Relaxed structures from a DFT study of a Si vacancy near the interface of SiO2 on the polar faces of 4H-SiC (model 4)

They can include metastable forms and reference structures, such as a clean host or a free molecule. Learned potentials proposed many of the starting structures, and made any amorphous part.

A periodic cell (C92H8O62Si117, charge -1, net moment 3 μB), relaxed in r2SCAN:
279
Lattice="11.0972 0 0 -0.4268 11.089 0 -0.2095 -0.4619 25.8273" pbc="T T T"
C 10.207 9.229 0.57
C 1.631 0.407 0.726
C 9.722 1.135 0.723
C 6.695 1.92 0.707
C 0.75 3.346 0.72
C 8.874 4.133 0.654
C 7.162 9.975 0.704
C 5.908 4.721 0.823
C 2.929 5.55 0.805
C -0.044 6.299 0.786
C 8.041 7.043 0.798
C 5.062 7.745 0.838
C 2.173 8.577 0.784
C 4.165 10.674 0.76
C 3.751 2.577 0.855
Si 6.291 0.156 1.293
Si 8.435 2.381 1.314
Si 9.764 7.537 1.33
Si 0.803 9.766 1.348
Si 8.91 10.472 1.274
Si 3.326 0.843 1.423
Si 0.335 1.622 1.36
Si 2.466 3.827 1.378
Si 10.585 4.588 1.358
Si 7.616 5.315 1.384
Si 4.634 6.014 1.377
Si 1.675 6.816 1.352
Si 6.764 8.246 1.395
Si 5.427 3.062 1.537
Si 3.833 8.981 1.534
C 6.315 0.125 3.244
C 0.326 1.637 3.231
C 8.443 2.364 3.22
C 10.591 4.588 3.246
C 9.761 7.546 3.231
C 0.799 9.752 3.244
C 8.904 10.476 3.194
C 3.327 0.839 3.305
C 2.478 3.823 3.272
C 7.615 5.307 3.27
C 4.652 6.022 3.275
C 1.668 6.83 3.275
C 6.774 8.264 3.274
C 5.457 3.065 3.365
C 3.813 8.987 3.362
Si 9.733 1.127 3.846
Si 6.754 1.834 3.905
Si 3.737 2.564 3.936
Si 0.763 3.343 3.877
Si 8.893 4.075 3.88
Si 5.917 4.799 3.921
Si 2.929 5.551 3.884
Si -0.052 6.321 3.869
Si 8.064 7.036 3.883
Si 5.088 7.743 3.925
Si 2.088 8.562 3.943
Si 10.194 9.263 3.87
Si 7.196 9.992 3.863
Si 1.576 0.422 4.008
Si 4.173 10.713 3.958
C 9.725 1.134 5.732
C 0.757 3.353 5.749
C 6.739 1.804 5.789
C 3.755 2.558 5.799
C 8.894 4.07 5.766
C 5.923 4.792 5.793
C 2.938 5.545 5.764
C -0.023 6.332 5.757
C 8.069 7.028 5.769
C 5.098 7.737 5.794
C 10.206 9.27 5.754
C 7.204 9.981 5.756
C 2.182 8.656 5.867
C 4.086 10.613 5.881
Si 0.02 -0.035 6.305
Si 1.987 2.02 6.321
Si 8.055 0.605 6.403
Si 5.008 1.305 6.433
Si 10.174 2.834 6.386
Si 7.192 3.548 6.409
Si 4.205 4.284 6.397
Si 1.227 5.055 6.377
Si 9.353 5.801 6.386
Si 6.368 6.51 6.411
Si 3.39 7.265 6.408
Si 0.412 8.081 6.406
Si 8.506 8.762 6.388
Si 5.51 9.46 6.422
C 2.826 9.933 6.545
C 2.586 10.158 8.086
C -0.044 -0.13 8.25
C 8.069 0.598 8.302
C 5.083 1.329 8.319
C 2.089 2.091 8.253
C 10.196 2.814 8.293
C 7.22 3.55 8.308
C 4.232 4.285 8.275
C 1.239 5.037 8.262
C 9.347 5.773 8.28
C 6.359 6.506 8.298
C 3.389 7.235 8.288
C 0.385 8.004 8.291
C 8.496 8.737 8.282
C 5.535 9.462 8.315
Si 1.69 0.349 8.78
Si 9.78 1.079 8.914
Si 6.792 1.827 8.935
Si 3.789 2.565 8.884
Si 0.814 3.313 8.892
Si 8.933 4.048 8.924
Si 5.931 4.776 8.909
Si 2.952 5.506 8.879
Si -0.038 6.263 8.88
Si 8.064 7.007 8.891
Si 5.085 7.743 8.924
Si 2.114 8.479 8.864
Si 10.201 9.254 8.882
Si 7.236 9.967 8.934
Si 4.24 10.682 8.908
C 1.704 0.357 10.699
C 2.958 5.498 10.749
C 9.771 1.078 10.833
C 6.799 1.829 10.836
C 3.809 2.561 10.762
C 0.813 3.323 10.8
C 8.94 4.052 10.835
C 5.929 4.771 10.796
C -0.032 6.257 10.757
C 8.057 7.001 10.764
C 5.08 7.747 10.82
C 2.109 8.488 10.751
C 10.207 9.243 10.77
C 7.231 9.967 10.841
C 4.229 10.684 10.826
Si 1.688 6.739 11.34
Si 9.783 7.501 11.325
Si 0.836 9.743 11.335
Si 3.385 0.86 11.407
Si 0.401 1.58 11.375
Si 5.487 3.043 11.436
Si 2.542 3.77 11.403
Si 7.632 5.274 11.413
Si 4.644 6.01 11.395
Si 6.798 8.239 11.431
Si 6.371 0.105 11.468
Si 8.508 2.33 11.479
Si 10.649 4.565 11.48
Si 3.782 8.961 11.47
Si 8.938 10.435 11.505
C 9.774 7.497 13.147
C 0.38 1.592 13.247
C 1.723 6.688 13.187
C 0.873 9.789 13.185
C 3.421 1.014 13.337
C 2.655 3.656 13.31
C 7.593 5.262 13.301
C 4.624 6.016 13.269
C 6.802 8.231 13.327
C 6.367 0.108 13.376
C 8.487 2.344 13.41
C 5.335 2.999 13.358
C 10.676 4.592 13.497
C 3.76 8.964 13.454
C 8.942 10.402 13.544
C 3.797 2.56 13.776
Si 8.124 7.003 13.821
Si 1.692 0.404 13.855
Si 0.886 3.268 13.947
Si 5.836 4.759 13.892
Si 2.953 5.45 13.867
Si 0.029 6.466 13.93
Si 5.11 7.695 13.929
Si 1.927 8.416 13.92
Si 10.375 9.095 13.932
Si 9.806 1.095 13.987
Si 6.752 1.848 14
Si 8.89 4.098 14.018
Si 4.207 10.745 13.964
Si 7.156 9.926 14.062
H 3.777 2.569 14.869
C 0.41 8.007 15.148
O 8.447 6.968 15.439
O 1.517 0.429 15.509
O 5.666 4.878 15.526
O 2.822 5.428 15.504
O 10.077 1.204 15.624
O 6.932 1.912 15.636
O 0.912 3.004 15.597
O 8.63 4.334 15.649
O 5.38 7.487 15.55
O 4.255 10.67 15.612
O 6.769 9.852 15.694
Si 0.491 1.525 16.164
H 0.414 8.066 16.229
Si 8.468 5.73 16.489
Si 5.618 6.186 16.504
Si 5.45 10.204 16.612
Si 2.899 5.491 17.111
Si 6.718 1.843 17.231
O 7.053 6 17.296
O 9.789 5.736 17.411
O 1.449 6.103 17.533
O 4.313 6.249 17.473
O 6.252 0.349 17.579
O 5.508 2.853 17.573
O 0.581 1.448 17.756
O 4.859 9.19 17.759
O 3.183 4.103 17.899
O 8.006 2.037 18.212
Si -0.018 6.211 18.239
O -0.35 7.767 18.579
Si 4.461 3.431 18.652
O 10.489 10.386 19.141
Si 0.238 0.878 19.223
Si 4.578 9.62 19.312
O 3.936 -0.261 19.466
O 3.746 2.288 19.494
O 0.054 5.246 19.559
Si -0.024 8.957 19.625
O 5.39 4.316 19.669
O 10.111 1.783 19.8
Si 8.49 1.977 19.775
O 1.579 9.019 19.761
O 5.962 9.988 20.005
O 1.583 0.94 20.126
Si 3.203 0.972 20.203
O 2.251 6.48 20.234
O 4.023 8.37 20.191
O 7.914 3.383 20.388
Si 2.524 8.032 20.63
O 7.942 0.767 20.722
Si 1.088 5.466 20.768
Si 6.432 3.897 20.856
O 8.258 9.291 20.951
O 10.574 8.496 21.096
Si 7.059 10.35 21.093
O 1.815 4.166 21.41
O 5.793 2.609 21.59
O 8.57 6.765 21.738
O 3.644 1.088 21.768
Si 9.154 8.273 21.819
O 6.538 5.156 21.864
O 0.396 6.191 22.039
O 2.141 8.224 22.207
Si 4.569 2.17 22.531
O 6.539 10.082 22.608
Si 7.479 6.117 22.758
Si 2.442 4.383 22.913
O 3.785 3.522 22.959
Si 1.387 7.04 23.044
O 2.613 5.966 23.305
O 6.623 7.393 23.378
O 9.185 8.581 23.421
Si 6.231 8.961 23.75
O 5.202 1.548 23.891
O 8.22 5.178 23.891
O 4.623 9.049 23.955
O 0.989 1.449 24.121
O 7.643 2.554 24.064
O 10.111 3.268 24.099
O 1.46 3.943 24.088
O -0.022 10.077 24.084
O 2.96 -0.331 24.158
O 0.322 7.483 24.177
Si 10.372 8.701 24.54
Si 8.641 3.738 24.595
Si 1.465 0.022 24.705
Si 0.463 2.862 24.709
Si 6.262 2.278 24.884
Si 3.455 9.64 24.898
O 7.016 9.485 25.068
O 5.73 3.839 25.229
O 2.445 8.339 25.213
H 9.511 0.68 25.451
H 2.737 5.11 25.542
H -0.234 5.828 25.519
H 7.797 6.583 25.535
H 3.601 2.107 25.588
H 4.79 7.289 25.573

A periodic cell (C92H8O62Si117, charge -1, net moment 3 μB), relaxed in r2SCAN:
279
Lattice="11.0972 0 0 -0.4268 11.089 0 -0.2095 -0.4619 25.8273" pbc="T T T"
C 10.211 9.196 0.572
C 1.65 0.369 0.726
C 9.744 1.099 0.748
C 6.708 1.889 0.708
C 0.76 3.299 0.726
C 8.878 4.095 0.654
C 7.169 9.947 0.71
C 3.77 2.551 0.84
C 5.917 4.696 0.823
C 2.945 5.51 0.779
C -0.052 6.254 0.762
C 8.038 7.014 0.799
C 2.176 8.535 0.781
C 4.171 10.639 0.764
C 5.056 7.723 0.851
Si 6.297 0.125 1.298
Si 8.45 2.344 1.319
Si 1.674 6.762 1.317
Si 9.766 7.499 1.323
Si 0.809 9.723 1.349
Si 8.916 10.436 1.286
Si 3.348 0.819 1.398
Si 0.362 1.573 1.382
Si 2.479 3.794 1.365
Si 10.591 4.543 1.352
Si 7.624 5.285 1.384
Si 4.638 5.989 1.379
Si 6.76 8.22 1.401
Si 5.444 3.038 1.533
Si 3.818 8.951 1.565
C 6.317 0.105 3.248
C 8.472 2.32 3.229
C 10.598 4.52 3.238
C 1.651 6.736 3.213
C 9.766 7.504 3.226
C 0.804 9.698 3.243
C 8.902 10.438 3.203
C 3.357 0.833 3.28
C 0.387 1.554 3.281
C 2.492 3.784 3.257
C 7.626 5.277 3.27
C 4.65 6.003 3.276
C 6.768 8.24 3.279
C 5.481 3.046 3.362
C 3.779 8.969 3.393
Si -0.053 6.259 3.849
Si 1.685 0.304 3.925
Si 9.762 1.074 3.862
Si 6.776 1.813 3.904
Si 3.763 2.559 3.921
Si 0.789 3.296 3.88
Si 8.903 4.039 3.882
Si 5.924 4.791 3.92
Si 2.924 5.518 3.868
Si 8.062 7.013 3.882
Si 5.069 7.737 3.938
Si 10.195 9.223 3.869
Si 7.187 9.968 3.871
Si 2.043 8.407 4.034
Si 4.173 10.699 3.96
C 2.922 5.508 5.742
C -0.06 6.242 5.728
C 9.796 1.074 5.759
C 6.789 1.825 5.787
C 3.793 2.586 5.79
C 0.794 3.293 5.76
C 8.908 4.04 5.768
C 5.932 4.802 5.79
C 8.057 7.016 5.766
C 5.058 7.753 5.8
C 10.191 9.233 5.752
C 7.158 9.984 5.764
C 1.819 0.278 5.857
C 4.047 10.73 5.881
Si 3.258 7.29 6.314
Si 0.469 7.983 6.303
Si 8.071 0.595 6.41
Si 5.067 1.362 6.429
Si 2.096 2.093 6.407
Si 10.192 2.809 6.398
Si 7.21 3.562 6.412
Si 4.215 4.319 6.39
Si 1.223 5.033 6.367
Si 9.341 5.78 6.381
Si 6.338 6.535 6.412
Si 8.479 8.749 6.387
Si 5.428 9.486 6.426
Si -0.418 10.925 6.402
C 2.618 10.633 6.541
C 2.535 10.322 8.084
C 3.366 7.282 8.247
C 0.365 8.027 8.248
C -0.048 -0.109 8.288
C 8.062 0.619 8.308
C 5.09 1.379 8.315
C 2.082 2.135 8.286
C 10.192 2.83 8.304
C 7.218 3.578 8.311
C 4.224 4.321 8.269
C 1.226 5.061 8.253
C 9.337 5.792 8.274
C 6.344 6.535 8.295
C 8.476 8.758 8.28
C 5.499 9.499 8.317
Si 2.091 8.541 8.774
Si 1.669 0.408 8.862
Si 9.764 1.104 8.934
Si 6.793 1.859 8.941
Si 3.796 2.607 8.899
Si 0.799 3.357 8.91
Si 8.928 4.075 8.929
Si 5.923 4.809 8.907
Si 2.941 5.558 8.857
Si -0.047 6.3 8.861
Si 8.05 7.027 8.886
Si 5.055 7.77 8.904
Si 10.19 9.253 8.88
Si 7.211 9.987 8.932
Si 4.22 10.74 8.907
C 1.678 0.409 10.741
C 2.945 5.538 10.733
C -0.041 6.293 10.745
C 2.097 8.545 10.703
C 9.757 1.108 10.845
C 6.791 1.862 10.841
C 3.8 2.6 10.771
C 0.8 3.36 10.81
C 8.932 4.083 10.84
C 5.918 4.803 10.795
C 8.045 7.029 10.76
C 5.063 7.782 10.808
C 10.192 9.274 10.768
C 7.215 9.996 10.839
C 4.213 10.728 10.824
Si 1.679 6.788 11.313
Si 9.771 7.531 11.319
Si 0.822 9.775 11.332
Si 3.374 0.901 11.421
Si 0.379 1.624 11.399
Si 5.479 3.079 11.441
Si 2.53 3.814 11.405
Si 7.621 5.306 11.412
Si 4.63 6.047 11.384
Si 6.781 8.268 11.424
Si 3.765 8.998 11.45
Si 6.358 0.136 11.469
Si 8.496 2.363 11.487
Si 10.64 4.607 11.483
Si 8.924 10.461 11.507
C 9.762 7.527 13.141
C 1.712 6.728 13.167
C 0.86 9.82 13.183
C 3.41 1.049 13.345
C 0.363 1.629 13.263
C 2.643 3.691 13.312
C 7.581 5.293 13.3
C 4.613 6.048 13.26
C 6.79 8.261 13.321
C 6.355 0.139 13.377
C 8.475 2.376 13.415
C 5.324 3.031 13.362
C 3.747 8.997 13.439
C 10.666 4.627 13.501
C 8.929 10.432 13.547
C 3.786 2.597 13.78
Si 8.113 7.034 13.818
Si 1.679 0.436 13.859
Si 5.824 4.793 13.89
Si 2.941 5.488 13.858
Si 0.021 6.501 13.921
Si 5.096 7.727 13.919
Si 1.918 8.449 13.912
Si 10.364 9.123 13.931
Si 9.791 1.125 13.997
Si 6.741 1.877 14.005
Si 0.874 3.303 13.958
Si 8.877 4.131 14.02
Si 4.195 10.772 13.963
Si 7.144 9.954 14.06
H 3.766 2.61 14.873
C 0.403 8.034 15.143
O 8.44 6.998 15.435
O 1.504 0.457 15.512
O 5.652 4.911 15.523
O 2.808 5.465 15.497
O 5.362 7.519 15.543
O 10.062 1.232 15.633
O 6.925 1.93 15.641
O 0.9 3.034 15.607
O 8.612 4.364 15.649
O 4.241 10.682 15.61
O 6.759 9.877 15.692
Si 0.479 1.552 16.169
H 0.412 8.086 16.225
Si 8.455 5.761 16.487
Si 5.604 6.22 16.499
Si 5.438 10.218 16.609
Si 2.89 5.512 17.106
Si 6.711 1.855 17.235
O 7.039 6.037 17.291
O 9.775 5.758 17.411
O 1.438 6.116 17.531
O 4.299 6.277 17.469
O 6.229 0.365 17.578
O 5.511 2.876 17.578
O 0.569 1.464 17.761
O 4.857 9.198 17.757
O 3.183 4.122 17.891
O 8 2.028 18.219
Si -0.027 6.221 18.239
O -0.357 7.774 18.59
Si 4.455 3.445 18.652
O 10.488 10.392 19.146
Si 0.232 0.885 19.226
Si 4.571 9.625 19.31
O 3.926 -0.258 19.457
O 3.739 2.294 19.485
O 0.052 5.246 19.552
Si -0.027 8.963 19.634
O 5.378 4.322 19.681
O 10.105 1.785 19.809
Si 8.483 1.968 19.783
O 1.575 9.019 19.77
O 5.95 9.998 20.009
O 1.578 0.948 20.125
Si 3.198 0.977 20.196
O 2.253 6.475 20.23
O 4.02 8.372 20.187
O 7.901 3.373 20.394
Si 2.523 8.027 20.631
O 7.947 0.754 20.734
Si 1.089 5.461 20.761
Si 6.422 3.893 20.863
O 8.242 9.265 20.948
O 10.57 8.504 21.106
Si 7.054 10.337 21.098
O 1.811 4.158 21.405
O 5.78 2.607 21.598
O 8.583 6.746 21.747
O 3.64 1.079 21.762
Si 9.15 8.261 21.821
O 6.539 5.147 21.874
O 0.396 6.186 22.032
O 2.146 8.21 22.211
Si 4.56 2.156 22.538
O 6.539 10.061 22.614
Si 7.493 6.095 22.766
Si 2.425 4.365 22.916
O 3.763 3.496 22.978
Si 1.387 7.026 23.043
O 2.606 5.946 23.307
O 6.641 7.369 23.392
O 9.18 8.573 23.423
Si 6.241 8.937 23.757
O 5.201 1.524 23.891
O 8.237 5.144 23.89
O 4.633 9.01 23.963
O 1.025 1.423 24.12
O 7.642 2.522 24.057
O 10.108 3.203 24.105
O 1.43 3.931 24.084
O -0.024 10.059 24.09
O 2.973 -0.371 24.156
O 0.318 7.466 24.175
Si 10.369 8.681 24.541
Si 8.645 3.699 24.594
Si 1.481 -0.011 24.704
Si 0.468 2.822 24.711
Si 6.266 2.248 24.883
Si 3.464 9.6 24.904
O 7.022 9.47 25.074
O 5.739 3.812 25.23
O 2.444 8.308 25.215
H 9.556 0.65 25.475
H 2.785 5.056 25.518
H -0.274 5.775 25.495
H 7.789 6.556 25.536
H 3.629 2.094 25.575
H 4.774 7.278 25.587

A periodic cell (C92H8O62Si117, charge +2), relaxed in HSE06:
279
Lattice="11.0972 0 0 -0.4268 11.089 0 -0.2095 -0.4619 25.8273" pbc="T T T"
C 10.238 9.217 0.57
C 6.734 1.936 0.705
C 8.91 4.138 0.667
C 7.199 9.973 0.671
C 1.673 0.4 0.758
C 9.774 1.135 0.75
C 0.784 3.335 0.755
C 5.939 4.73 0.824
C 2.957 5.557 0.829
C -0.009 6.296 0.811
C 8.065 7.041 0.81
C 2.208 8.583 0.821
C 4.204 10.681 0.793
C 3.786 2.582 0.881
C 5.08 7.759 0.881
Si 6.347 0.17 1.247
Si 8.481 2.389 1.3
Si 9.789 7.53 1.325
Si 0.815 9.755 1.33
Si 8.944 10.465 1.252
Si 3.371 0.846 1.413
Si 0.387 1.612 1.387
Si 2.495 3.835 1.385
Si 10.618 4.581 1.366
Si 7.647 5.314 1.385
Si 4.662 6.019 1.384
Si 1.704 6.82 1.368
Si 6.793 8.253 1.389
Si 5.469 3.072 1.532
Si 3.861 9.003 1.571
C 6.401 0.151 3.207
C 8.512 2.362 3.22
C 9.778 7.527 3.238
C 0.797 9.731 3.235
C 8.936 10.469 3.186
C 3.385 0.847 3.342
C 0.416 1.583 3.298
C 2.512 3.834 3.288
C 10.635 4.566 3.266
C 7.643 5.3 3.279
C 4.672 6.034 3.289
C 1.69 6.841 3.299
C 6.793 8.271 3.28
C 5.501 3.07 3.37
C 3.829 9.033 3.44
Si 9.781 1.107 3.844
Si 7.239 9.993 3.837
Si 1.678 0.313 3.923
Si 6.826 1.861 3.874
Si 3.779 2.598 3.918
Si 0.812 3.325 3.894
Si 8.931 4.074 3.881
Si 5.944 4.812 3.918
Si 2.95 5.568 3.892
Si -0.034 6.304 3.867
Si 8.075 7.028 3.877
Si 5.107 7.752 3.921
Si 2.074 8.571 3.946
Si 10.186 9.239 3.852
Si 4.307 10.769 3.876
C 9.789 1.101 5.745
C 10.166 9.235 5.75
C 7.219 10.005 5.735
C 6.821 1.845 5.761
C 3.785 2.552 5.785
C 0.822 3.278 5.777
C 8.926 4.058 5.769
C 5.927 4.81 5.791
C 2.93 5.589 5.775
C -0.038 6.287 5.758
C 8.05 7.021 5.766
C 5.058 7.797 5.79
C 1.775 0.168 5.874
C 2.065 8.734 5.884
Si 8.086 0.618 6.41
Si 5.129 1.39 6.38
Si 2.097 2.034 6.44
Si 10.2 2.823 6.411
Si 7.221 3.583 6.418
Si 4.216 4.326 6.407
Si 1.233 5.035 6.395
Si 9.335 5.785 6.399
Si 6.348 6.531 6.423
Si 3.345 7.332 6.439
Si 0.313 8.01 6.424
Si 8.467 8.737 6.394
Si 5.571 9.48 6.395
Si 10.576 10.929 6.42
C 2.055 10.096 6.555
C 2.382 10.19 8.033
C 5.047 1.318 8.248
C 10.999 -0.123 8.283
C 8.041 0.609 8.292
C 2.059 2.101 8.293
C 10.172 2.817 8.304
C 7.191 3.556 8.302
C 4.206 4.294 8.269
C 1.209 5.041 8.267
C 9.308 5.773 8.279
C 6.319 6.522 8.291
C 3.345 7.257 8.293
C 0.323 7.993 8.288
C 8.446 8.746 8.275
C 5.464 9.496 8.26
Si 1.613 0.389 8.869
Si 6.767 1.832 8.932
Si 3.77 2.578 8.89
Si 0.774 3.335 8.928
Si 8.901 4.053 8.944
Si 5.904 4.787 8.918
Si 2.919 5.514 8.889
Si -0.083 6.251 8.898
Si 8.025 7.009 8.9
Si 5.042 7.753 8.922
Si 2.047 8.468 8.873
Si 10.147 9.245 8.915
Si 7.192 9.987 8.936
Si 4.16 10.696 8.855
Si 9.73 1.1 8.952
C 1.647 0.373 10.725
C 3.78 2.565 10.746
C 2.922 5.506 10.739
C 2.058 8.501 10.735
C 9.723 1.084 10.839
C 6.753 1.834 10.815
C 0.775 3.334 10.808
C 8.904 4.056 10.835
C 5.893 4.78 10.787
C -0.073 6.259 10.755
C 8.016 7.007 10.755
C 5.038 7.765 10.798
C 10.155 9.25 10.772
C 7.179 9.975 10.82
C 4.158 10.689 10.764
Si 1.646 6.741 11.34
Si 9.739 7.502 11.329
Si 0.784 9.747 11.347
Si 6.316 0.111 11.447
Si 3.342 0.872 11.41
Si 0.347 1.599 11.398
Si 5.451 3.054 11.439
Si 2.508 3.779 11.408
Si 7.595 5.281 11.418
Si 4.608 6.021 11.391
Si 6.756 8.245 11.428
Si 8.462 2.338 11.49
Si 10.608 4.574 11.506
Si 3.734 8.968 11.464
Si 8.887 10.441 11.524
C 9.734 7.502 13.136
C 0.336 1.601 13.245
C 4.585 6.024 13.249
C 1.687 6.69 13.173
C 0.831 9.798 13.177
C 6.318 0.112 13.342
C 3.387 1.027 13.32
C 5.289 3.003 13.345
C 2.628 3.652 13.299
C 7.554 5.267 13.289
C 6.763 8.237 13.307
C 8.445 2.35 13.4
C 3.715 8.971 13.425
C 10.64 4.602 13.491
C 8.898 10.406 13.529
C 3.762 2.564 13.753
Si 8.084 7.006 13.82
Si 1.653 0.415 13.851
Si 5.798 4.768 13.885
Si 2.92 5.45 13.867
Si -0.009 6.476 13.922
Si 5.071 7.701 13.916
Si 1.884 8.42 13.907
Si 10.335 9.097 13.926
Si 9.765 1.1 13.99
Si 6.709 1.852 13.996
Si 0.851 3.273 13.951
Si 8.85 4.108 14.019
Si 7.108 9.932 14.049
Si 4.166 10.747 13.954
H 3.743 2.569 14.844
C 0.374 8.011 15.126
O 8.429 6.968 15.422
O 1.484 0.435 15.49
O 5.627 4.894 15.504
O 2.783 5.419 15.49
O 5.346 7.493 15.523
O 10.049 1.2 15.612
O 6.899 1.903 15.617
O 0.875 3 15.584
O 8.591 4.348 15.634
O 4.216 10.659 15.588
O 6.719 9.862 15.664
Si 0.46 1.524 16.164
H 0.382 8.065 16.208
Si 8.438 5.739 16.488
Si 5.581 6.198 16.49
Si 5.408 10.207 16.603
Si 2.871 5.476 17.107
Si 6.702 1.839 17.224
O 7.016 6.017 17.269
O 9.758 5.731 17.401
O 4.271 6.261 17.441
O 1.415 6.069 17.52
O 6.21 0.353 17.554
O 5.513 2.868 17.56
O 0.563 1.442 17.745
O 4.83 9.193 17.745
O 3.188 4.097 17.887
O 7.995 2.005 18.194
Si -0.045 6.194 18.236
Si 4.464 3.426 18.646
O -0.361 7.752 18.558
O 10.507 10.372 19.121
Si 0.238 0.864 19.216
Si 4.57 9.598 19.31
O 3.94 -0.28 19.501
O 3.76 2.272 19.48
O 0.026 5.236 19.559
Si -0.018 8.942 19.598
O 5.39 4.307 19.668
O 1.582 8.981 19.732
O 10.101 1.753 19.79
Si 8.484 1.953 19.756
O 5.965 9.944 19.992
O 1.586 0.939 20.111
Si 3.205 0.969 20.201
O 2.234 6.444 20.244
O 4.021 8.334 20.169
O 7.915 3.365 20.36
Si 2.522 8.001 20.605
O 7.922 0.753 20.708
Si 6.445 3.891 20.838
Si 1.059 5.445 20.767
O 8.265 9.292 20.962
O 10.582 8.489 21.074
Si 7.053 10.335 21.075
O 1.768 4.148 21.438
O 5.814 2.613 21.598
O 8.584 6.765 21.741
O 3.64 1.108 21.771
Si 9.169 8.27 21.799
O 6.569 5.14 21.86
O 0.373 6.18 22.041
O 2.145 8.206 22.188
Si 4.577 2.188 22.513
O 6.53 10.063 22.598
Si 7.495 6.11 22.743
O 3.799 3.54 22.941
Si 2.444 4.377 22.908
Si 1.386 7.023 23.006
O 2.599 5.955 23.307
O 6.646 7.378 23.393
O 9.226 8.571 23.41
Si 6.26 8.944 23.735
O 5.207 1.586 23.899
O 8.237 5.187 23.905
O 4.661 9.028 24.017
O 7.678 2.564 24.087
O 10.151 3.285 24.134
O 1.526 3.917 24.139
O 0.007 10.071 24.124
O 2.994 -0.338 24.2
O 0.999 1.435 24.163
O 0.376 7.482 24.192
Si 10.406 8.68 24.514
Si 8.673 3.756 24.588
Si 1.495 0.014 24.717
Si 0.497 2.859 24.723
Si 6.281 2.303 24.866
Si 3.486 9.628 24.921
O 7.058 9.466 25.062
O 5.749 3.852 25.257
O 2.485 8.339 25.29
H 9.601 0.694 25.479
H -0.186 5.829 25.543
H 7.819 6.571 25.546
H 3.637 2.108 25.614
H 2.749 5.12 25.564
H 4.783 7.328 25.618
